Calculated properties

Zr3Co (Cmcm)
functional: r2SCAN
maximum magnetic moment on an individual atom: 0.86 μB
magnetic polarization J: 0.00 T
Fermi-level spin polarization magnitude: 0.00 %
energy by which FM order is favored over the best competing order: -14 meV per magnetic atom

tetragonal palladium monosulfide, (111) face
functional: r2SCAN+rVV10
surface formation energy: 1.19 J/m²

SrB₂S₄ (#14)
functional: r2SCAN
crystallographic density D_x: 2.97 g cm⁻³
energy relative to competing phases: -18 meV per atom
atomisation energy per atom: 4.81 eV atom⁻¹

NbZr₈Si₇O₃₂ (#82)
functional: r2SCAN
magnetic moment per atom: 0.00 μB/atom